Computed values

| Compound | Symmetry | Functional | Result |
|---|---|---|---|
| CoGa2GeO6 | #15 | r2SCAN+U | volume per atom 10.5 Å^3/atom |
| Ag2Zr3OF12 | R-3m | r2SCAN | electron effective mass in the ab plane 1.0 m0; electron effective mass along c 0.80 m0 |
| K2Sc2Bi2S | #139 | r2SCAN+rVV10 | zz component of the K electric-field-gradient tensor in its principal axis system -0.78 ×10²¹ V/m²; EFG asymmetry (K) 0.00; unsigned quadrupole coupling constant (QCC) of K 1.13 MHz; highest NQR transition frequency for K 0.566 MHz; zz component of the Sc electric-field-gradient tensor in its principal axis system -4.19 ×10²¹ V/m²; EFG asymmetry (Sc) 0.76 |
| Na2SrCl4 | #63 | r2SCAN+rVV10 | unsigned quadrupole coupling constant (QCC) of Sr 31.7 MHz; highest NQR transition frequency for Sr 4.84 MHz |
| SrIr2Zn9 | #141 | r2SCAN | lightness in the CIE L*a*b* color space 80; CIE a* 2; CIELAB b* (+ yellow, − blue) -1; metric chroma C*ab 2 |
| V6AuAl | #200 | r2SCAN | compression modulus 141 GPa |
| La3Pd2Au9 | #71 | r2SCAN | Im ε_inter at ħω = 0.5 eV 84; Im ε_inter at ħω = 0.75 eV 49; Im ε_inter at ħω = 1 eV 37; Im ε_inter at ħω = 1.25 eV 28; Im ε_inter at ħω = 1.5 eV 18; Im ε_inter at ħω = 2 eV 14 |
| YPdPtSi2 | #129 | r2SCAN | DOS at EF with SOC 0.42 per eV per atom |